{"formula": "SiBr₂Cl₂(ads) → SiBr₂Cl(ads) + Cl(ads) on HfSi(210) (Si termination, b < c < a setting)", "xc": "rev-vdW-DF2", "remark": "the saddle is mainly another motion than the bond's breaking", "Si-Cl distance in the transition state (breaking bond) [Å]": 2.09, "magnitude of the transition state's imaginary frequency (rigid slab) [cm-1]": 66, "net Bader charge on the adsorbate in the transition state [e]": -0.43, "zero-point correction to the forward barrier [eV]": -0.02}
{"formula": "elementary step SiCl₂N(C(CH₃)(NCH₃))(CH₃)* → Cl* + SiClN(C(CH₃)(NCH₃))(CH₃)* on Ni/Si-terminated NiSi(010), axis setting b < a < c", "xc": "rev-vdW-DF2", "Si-Cl distance in the transition state (breaking bond) [Å]": 2.77, "magnitude of the transition state's imaginary frequency (rigid slab) [cm-1]": 42, "net Bader charge on the adsorbate in the transition state [e]": -1.73, "zero-point correction to the forward barrier [eV]": -0.02}
{"formula": "Si₂Cl₆* → SiCl₂SiCl₃* + Cl* step on Si-terminated t-MoSi₂(112) at a N(CH₃)₂ precoverage of 3.2 nm⁻²", "case": "cell cross-section 1.24 nm^2", "xc": "rev-vdW-DF2", "remark": "the barrier may be too low, as DFT didn't follow the whole path", "Si-Cl distance in the transition state (breaking bond) [Å]": 2.69, "magnitude of the transition state's imaginary frequency (rigid slab) [cm-1]": 63, "net Bader charge on the adsorbate in the transition state [e]": -0.79, "zero-point correction to the forward barrier [eV]": -0.05}
{"formula": "reaction SiClN(CH₃)₂(a) → SiN(CH₃)₂(a) + Cl(a) on RhSi(011) in the MnP structure with Si termination (axes b < a < c)", "xc": "rev-vdW-DF2", "Si-Cl distance in the transition state (breaking bond) [Å]": 2.50, "magnitude of the transition state's imaginary frequency (rigid slab) [cm-1]": 78, "net Bader charge on the adsorbate in the transition state [e]": -0.31, "zero-point correction to the forward barrier [eV]": -0.03}
{"formula": "splitting of surface-bound SiHCl₃ into adsorbed SiHCl₂ and one chlorine adatom on the silicon-terminated (101̄2) face of TaSi₂ precovered with 15.7 fluorine atoms per square nanometer", "case": "cell cross-section 1.53 nm^2", "xc": "rev-vdW-DF2", "remark": "the layer has a lower arrangement that the search missed; the surface itself rearranges; counts from the reactant's rearranged layer; the top may be too high, as its layer is in a higher form than the reactant's; the search may have missed a lower arrangement of the layer; may include a further rebuilding of the surface; further bonds break past the saddle", "Si-Cl distance in the transition state (breaking bond) [Å]": 2.71, "magnitude of the transition state's imaginary frequency (rigid slab) [cm-1]": 81, "net Bader charge on the adsorbate in the transition state [e]": -0.58, "zero-point correction to the forward barrier [eV]": -0.08}